First-principles data

| crystal | symmetry | system | method | remark | formation energy with Fermi level in mid gap [eV] |
|---|---|---|---|---|---|
| magnesium hafnium nitride (MgHfN₂) | I4₁/amd | Ce_{Mg}, growth conditions most conducive to defect formation | r2SCAN with HSE06 band edges | - | -0.25 |
| Sr5Ti2N6 | C2/c | Ti vacancy, in the growth that favours it most | r2SCAN with HSE06 band edges | further charges may be stable | 2.80 |
| Sn₅(BF₄)F₉ | P2₁/c | Si_{B}, growth conditions most conducive to defect formation | r2SCAN+rVV10 with HSE06 band edges | further charges may be stable | 1.10 |
| barium gold tin sulfide (BaAu₂SnS₄) | C222₁ | V_{Ba}, growth conditions most conducive to defect formation | r2SCAN+rVV10 with HSE06 band edges | - | 0.92 |
| orpiment (As₂S₃) | P2₁/c | Pr_{As}, 4e position (0.1, 0.31, 0.23), grown under conditions most conducive to this defect | r2SCAN+rVV10 with HSE06 band edges | further charges may be stable | 1.22 |
| Cu2AgSbS4 | I-42m | substitutional Ho on the Ag site, optimal growth conditions for forming the defect | r2SCAN with HSE06 band edges | further charges may be stable | 2.13 |
| Y3CuO6 | P-1 | interstitial H, in equilibrium with the phases into which the crystal would decompose | r2SCAN with HSE06 band edges | - | 0.45 |
| wurtzite-stannite Cu₂CdGeS₄ | Pmn2₁ | F_{S}, 2a site (0, 0.35, 0.9), most favorable growth conditions for the defect | r2SCAN with HSE06 band edges | - | 1.22 |
| barium calcium palladium oxide (Ba₂CaPd₃O₆) | Fmmm | Ca_{Pd}, defect on 16n (0.16, 0, 0.15), at its most favourable allowed chemical potentials | r2SCAN with HSE06 band edges | - | 1.78 |
| calcium lutetium oxide (CaLu₂O₄) | Pnma | Pm_{Ca}, growth conditions most conducive to defect formation | r2SCAN with HSE06 band edges | - | -1.68 |
| FeSi₄As₄ | P1 | O_{As}, 1a site (0.76, 0.66, 0.57), most favorable growth conditions for the defect | r2SCAN with HSE06 band edges | - | 2.42 |
| silver copper aluminum sulfide (AgCuAl₂S₄) | I4̄2m | Sᵢ, growth conditions most conducive to defect formation | r2SCAN with HSE06 band edges | - | 1.82 |
| distorted perovskite SrHfS₃ | - | F_{S}, Wyckoff 4c, x = 0.48, y = 0.25, z = 0.59, in the chemical potential limit that most favors the defect | r2SCAN with HSE06 band edges | - | -0.18 |
| AsS₂ | P2₁ | Se_{S}, 2a site (0.4, 0.82, 0.25), most favorable growth conditions for the defect | r2SCAN+rVV10 with HSE06 band edges | - | 0.04 |
| BaCa2MgSi2O8 | P-3 | Ba vacancy, in the growth that favours it most | r2SCAN with HSE06 band edges | further charges may be stable | 0.16 |
| BaAgTeF | P4/nmm | N_{Te}, growth conditions most conducive to defect formation | r2SCAN+rVV10 with HSE06 band edges | further charges may be stable | 4.25 |
| strontium lanthanum gallium oxide (SrLaGa₃O₇) | Cmm2 | La_{Sr}, growth conditions most conducive to defect formation | r2SCAN with HSE06 band edges | - | -1.22 |
| 1T-HfS₂ | P3̄m1 | Mo_{Hf}, growth conditions most conducive to defect formation | r2SCAN+rVV10 with HSE06 band edges | further charges may be stable | 1.67 |
| orthorhombic Lu₂Mo₃O₁₂ | - | Mg_{Lu}, growth conditions most conducive to defect formation | r2SCAN with HSE06 band edges | - | 0.87 |
| calcium vanadium oxide (Ca₂V₂O₇) | C2/m | vanadium-on-Ca antisite defect, growth conditions most conducive to defect formation | r2SCAN with HSE06 band edges | - | 0.01 |
| Y₄Si₂O₇S₃ | I4₁/amd | S_{Si}, growth conditions most conducive to defect formation | r2SCAN with HSE06 band edges | further charges may be stable | 3.88 |
| Sr₃Si₂As₄ | C2/c | P_{As}, 8f position, fractional coordinates 0.25, 0.2, 0.28, synthesis conditions most favouring the defect | r2SCAN+rVV10 with HSE06 band edges | - | 0.01 |
| Ag₂Zr(SeO₃)₂F₂ | Cmce | Cl_{O}, 8f site at (0, 0.24, 0.92), in equilibrium with the host's decomposition products | r2SCAN with HSE06 band edges | - | 1.22 |
| magnesium mercury tin arsenide (MgHgSn₂As₄) | I4̄ | La_{Hg}, growth conditions most conducive to defect formation | r2SCAN+rVV10 with HSE06 band edges | further charges may be stable | 1.45 |